Calculated properties

Q: What does r2SCAN+U give for Li3NbNi4O8 (C2/m)?
A: The net magnetization is 0.25 μB/atom.